Si2N2O (Cmc21), Zn migration by the interstitial mechanism, path: the lowest for long-range travel along one line, charge 0 by hybrid DFT (HSE06) (remark: not checked against measurements) -> Em 0.48 eV, migration volume (positive if pressure raises the barrier) 1.1 Å3, strain derivative of the migration barrier for biaxial strain in the (001) plane (tensile positive) -58 meV/%, dE_m/dε (uniaxial stress ∥ [100], tensile ε > 0) -1 meV/%
Al3 Sc1 (Pm-3m), vacancy-mediated migration of Cr, on Al's site, paired with a vacancy of Al by optB86b-vdW on r2SCAN geometries (remark: not checked against measurements; activation energies built on it missed their lab check) -> 3D migration barrier 1.23 eV, energy of the highest solute–vacancy exchange transition state above the lowest-energy solute–vacancy pair 1.23 eV